Calculated properties

We ran mBEEF on Ca on the Sc site (CaSc) in RbKSc2S4 (space group P-6m2) (on 1 of 8 sublattice sites) (remark: doubtful: it includes the strain energy of another functional's geometry) and found that its substitution energy E_sub is 2.21 eV.

We ran HSEsol on a 2D slab of sodium hexachloropalladate(IV) (Na2PdCl6) and found that its E_vac − E_CBM is 5.79 eV.

We ran PET-OMat-S (machine-learned potential) on a neutral Te interstitial in MnTe2 (space group Cmcm) (24-atom cell, Mn-rich) (remark: doubtful: it includes the strain energy of another functional's geometry) and found that its E_f is 2.14 eV.

When a (001) film of RbTiSe2 (about 8 Å thick (on the ordered crystal's own axes), with Te for the outermost Se) is calculated with DFT-PBEsol, the theoretical band-gap energy is 0.20 eV.

When a (100) slab of CaPtH4 (space group Immm) (7.7 Å slab) is calculated with TM, the ionisation energy is 5.56 eV.

We ran PBEsol+U on the (100) surface of AmOCl (space group P4/nmm) (3.9 Å film) (remark: doubtful: the result may have an error that comes from the set-up or the analysis) and found that its highest spin magnetic moment among all atomic sites is 5.198 μB.

We ran DFT-PBEsol on a (010) slab of Fe5Ni (space group C2/m) (3.6 Å slab) (remark: not the ground state) and found that its D(E) averaged from about 0.2 eV below to about 0.2 eV above EF is 1.053 states/eV per atom, its spin polarization near EF is -59.92 % and its highest spin magnetic moment among all atomic sites is 2.822 μB.

When MgVO3 (space group Cmcm) is calculated with DFT-r2SCAN, the lattice parameter a is 5.252 Å, the unit cell dimension b is 10.10 Å and the lattice constant c is 5.226 Å.

When a (10-11) slab of BaCu4P2 (space group R-3m) (6.9 Å slab) is calculated with SG4 (remark: doubtful: the cells may differ in a second way, such as a distortion that only some of them made, so their differences needn't come from the stated change), the vacuum work function is 1.42 eV.

When N on the O site (NO) (6-fold site) in tetragonal strontium titanate (space group I4/mcm) (on 1 of 24 sublattice sites) is calculated with DFT-r2SCAN, the substitution energy E_sub is 5.57 eV.

When Bi on the Se site (BiSe) (site 3 of 3) in copper zinc silicon selenide (Cu2ZnSiSe4) (space group Pmn2_1) (on 1 of 16 sublattice sites) is calculated with DFT-PBEsol (remark: doubtful: the moment doesn't fit the electron count, so bands are partly filled on this k-mesh), the total spin moment per cell is 0.871 μB and the highest spin magnetic moment among all atomic sites is 0.133 μB.

When a neutral Fe-on-Pd antisite (next to 4 Fe, 3 Ni, 3 Pd and 2 Pt) in Fe3PtPd3Ni5 (space group Pm) (24-atom cell, from the pure elements) is calculated with MACE-MPA-0 (machine-learned potential), the E_f is 0.14 eV.

We ran DFT-r2SCAN on a neutral N interstitial in Ta2Al (space group I41/amd) (24-atom cell, Al-rich) and found that its E_f is -1.51 eV.

We ran r²SCAN+rVV10 on a neutral Cd vacancy (site 3 of 4) in Cd4Zn2S3Te3 (space group P1) (24-atom cell, from the pure elements) and found that its E_f is 3.03 eV.

When a (010) slab of Cd3S2Se (space group Cc) (7.3 Å slab) is calculated with DFT-r2SCAN, the surface energy per unit area is 0.37 J/m².

We ran DFT-PBEsol on neutral antisite Ga on the Ni sublattice (GaNi) in Ca3Ni2Ga3 (space group P-1) (32-atom supercell, referenced to the pure elements) and found that its E_f is 0.14 eV.